DFT results

Compound & Space group & Method & Result \\
\hline
KHSiO$_3$ & No. 64 & DFT-r2SCAN & electronic permittivity by r2SCAN 2.38 \\
LaCo$_3$NiB$_4$ & No. 3 & DFT-PBE & formation energy -0.42 eV/atom \\
GeH$_2$Br$_2$ & No. 15 & rev-vdW-DF2 & volume 23.5 Å³/atom \\
Y$_3$O$_4$Cl & No. 63 & DFT-HSE06 & calculated band gap 5.75 eV \\